Formula	Space group	Method	Electronic density of states near the Fermi level (within about 0.4 eV) [states/eV per atom]	ΔE relative to the CsCl-type structure [meV/atom]
PdCu	#166	rMS-RPBEl	0.589	24.19